K2NaAlF6 (Fm-3m) by DFT (r2SCAN) -> formation energy from the elements -3.47 eV atom⁻¹
AlIrZr (P-62m, hexagonal), (11-21) surface plane by DFT (r2SCAN) -> γ_surf 1.84 J m⁻²
AgSr2Ge2 (C2/m, monoclinic), Vac_Sr (q = 0) center, at the Sr-rich extreme by DFT (r2SCAN) -> defect formation enthalpy ΔHf 2.88 eV
V2P (divanadium phosphide) (Pnma, orthorhombic) by r2SCAN+rVV10 -> formation energy from the elements -0.89 eV atom⁻¹
K2SO4 (Pnma) by G0W0@r2SCAN -> calculated direct–fundamental quasiparticle gap difference (G₀W₀, electron–hole interaction neglected) 0.00 eV
ordered Mg0.75Cd0.25S (P-4m2, tetragonal), (001) surface plane by r2SCAN+rVV10 -> γ_surf 0.82 J m⁻²
Sr2GeSe4 (Ama2) by DD-r2SCANH with spin-orbit coupling -> excess of the smallest direct bandgap over the fundamental bandgap at the DD-r2SCANH level 0.08 eV
AsTeS2 (P1, triclinic) by G0W0@r2SCAN -> calculated direct–fundamental quasiparticle gap difference (G₀W₀, electron–hole interaction neglected) 0.16 eV
Sr6Sb3O2 (I4/mmm, tetragonal) by r2SCAN+rVV10 -> modulus of rigidity (G) 21 GPa, Young's modulus E 54 GPa
Be2MgTe3 (Cc, monoclinic) by DFT (r2SCAN) -> clamped-ion permittivity ε∞ computed with the r2SCAN functional 6.28
chalcopyrite ZnSiP2 (I-42d), (110) surface by DFT (r2SCAN) -> semilocal electron affinity χ = E_vac − EC 4.07 eV, ionization potential (semilocal DFT) 5.62 eV
PbPt7S8O32 (P-1, triclinic) by hybrid DFT (HSE06) -> calculated energy gap 3.55 eV